| Formula | Space group | Case | Method | Result |
|---|---|---|---|---|
| Au<sub>2</sub>Ag<sub>8</sub>Zn | C2/m | - | r2SCAN | formation energy -0.04 eV/atom |
| Pt2Ni | I4/mmm | (100) surface, 8.1 Å film | HSE06 | magnetic moment 0.69 μB/atom |